GGA-PBEsol predicts that GeSi2 (P3m1) (+2.4% uniaxial strain along [0001]) has a volume of 21 Å³ per atom.